Computed values

H-terminated Si(001)-(2×1) with nonrebonded SB steps, reaction SiHCl(g) + H* → SiH2Cl* (insertion in a surface bond) at a surface Si atom at a step's edge, 4.73 nm² cell
functional: transition-state theory on ωB97M-V//r2SCAN+rVV10
remark: not checked against measurements
base-10 logarithm of the per-site rate (s⁻¹, per free site) of barrier crossing from the gas at 1 Torr and 400 °C: 3.3
base-10 logarithm of the per-site rate (s⁻¹, per free site) of barrier crossing from the gas at 1 Torr and 600 °C: 2.9
base-10 logarithm of the per-site rate (s⁻¹, per free site) of barrier crossing from the gas at 1 Torr and 800 °C: 2.7
base-10 logarithm of the per-site rate (s⁻¹, per free site) of barrier crossing from the gas at 1 Torr and 1000 °C: 2.5
log10 k (s⁻¹) for barrier crossing from the adsorbed state, 400 °C: 10.5
log10 k (s⁻¹) for barrier crossing from the adsorbed state, 600 °C: 11.0